Calculated properties

NbW2S5Se, freestanding sheet, uniaxial strain of +3% parallel to the shortest primitive vector, no Poisson relaxation by rev-vdW-DF2 (remark: doubtful) => work function 5.9 eV
Mo2ReS5Se, freestanding sheet, uniaxially strained by +1% along a shortest lattice vector by WC (remark: doubtful) => work function 4.4 eV
WZrTiS6, freestanding sheet by DFT-PBE => work function 5.5 eV
TiTaS2Te2, sheet by DFT-r2SCAN => work function 4.8 eV